First-principles data

Calculations on Er on Ge's site in rutile GeO2 (P42/mnm) with DFT (r2SCAN) yield a nearest-neighbour Er–O distance, charge state 0 of 2.02 Å, an Er off-site displacement, q = 0 of 0.32 Å, a nearest-neighbour Er–O distance, charge state -1 of 2.09 Å and an Er off-site displacement, q = -1 of 0.02 Å.